With LAK on r2SCAN geometries, we obtain for an O atom (bonded to 1 In, 1 Ga and 1 Zn at 1.83 to 2.06 Å) in low-density non-crystalline InGaZnO4 (mass density 5.53 g/cm³) (quenched structure 4, no defects) (remark: such values missed their lab check; a learned potential made the glass) an oxygen-17 quadrupolar coupling C_Q of 5.81 MHz.